gas-phase reaction Pt(iPrCp)2 → Pt(iPrCp) + iPrCp by PBE0-D3(BJ) -> min. d(Pt-C) to the dissociating ligand, reactant structure 2.098 Å, longest Pt-C bond length to the leaving ligand in the reactant 2.795 Å, total bond order to the leaving ligand (Wiberg-Mayer analysis) 1.16, Q<sub>Bader</sub>(L), L = leaving ligand, reactant geometry -0.13 e, D<sub>e</sub> to unrelaxed fragments 404 kJ/mol